[TM] ZrTiAs2Te2 (Imm2), (100)-oriented surface, film thickness 7.2 Å: electron work function = 4.54 eV
[HSE] Co3Ni (P63/mmc), (0001)-oriented surface, film thickness 7.9 Å (remark: doubtful: the cells may be in different spin or electronic states, so their differences needn't come from the stated change): electron work function = 4.45 eV